compound & symmetry & case & method & remark & result \\
\hline
Rh₄Cu & R-3m & - & PET-OMAD-S (machine-learned potential) & - & lowest optical-branch frequency at the BZ center (negative for an imaginary mode) 80.55 cm^-1 \\
SnAs (tin monoarsenide) & I4mm & (100)-oriented surface, 7.9 Å film & WC & - & density of states within about 0.2 eV of the Fermi energy 0.533 states/eV per atom \\
BaAg₂BiP & P4/nmm & - & DFT (LDA) & - & density of states within about 0.4 eV of the Fermi energy 0.255 states/eV per atom \\
pilsenite (Bi₄Te₃) & R-3m & substitutional yttrium impurity at the bismuth site (YBi) (6-fold site), 1 in 16 & PET-OMAD-S (machine-learned potential) & - & substitution energy -2.60 eV \\
Ga2AlP2As & P1 & neutral Ga vacancy (site 3 of 4), 24-atom cell, from the pure elements & DFT-PBEsol & doubtful & E_form 3.83 eV \\
Mo4Rh5Zn & P4/mmm & (101) surface, 8.1 Å film & HISS & - & work function Φ 4.22 eV \\
In₅Sb₂PS₃ & Pmm2 & - & DFT-PBEsol & - & ΔE_f -0.25 eV per atom \\
(11-20) Pt₃Cu₄Al surface & R3m & 6.8 Å film & r²SCAN+D3(BJ) & - & density of states within about 0.2 eV of the Fermi energy 0.623 states/eV per atom \\